DFT results

With ωB97M-V//ωB97X-D3(BJ), we obtain for the process e⁻ + MoCl$_{4}$(OH) → MoCl$_{4}$⁻ + OH (DEA, gas phase) (remark: not checked against measurements) an E$_{th}$ (thermochemical, 0 K) of -0.53 eV.

With RPBE//rev-vdW-DF2, we obtain for the step in which adsorbed Mo(CO)6 and adsorbed O react to give adsorbed Mo(CO)5 and adsorbed CO2 on Mo(110) (remark: a lower path, on which other bonds change too, may exist) a barrier height from the separately adsorbed reactants of 1.51 eV.

Calculations on w-Al$_{0.75}$Sc$_{0.25}$N:Ga with Ga at 16.7% of cation sites (+2% biaxially strained (0001) film, disorder represented by a single Al$_{28}$Sc$_{12}$Ga$_{8}$N$_{48}$ SQS, concerted polarization flip through the flat-layered hexagonal structure) with r2SCAN yield a spontaneous polarization P$_{s}$ (half the switched charge along c) of 107.9 μC/cm².

With rev-vdW-DF2, we obtain for CHNH$_{2}$(a) → CHNH(a) + H(a) on the W(110) facet (remark: not checked against measurements) a reaction energy relative to isolated adsorbed species, without coadsorbate interactions of -1.15 eV.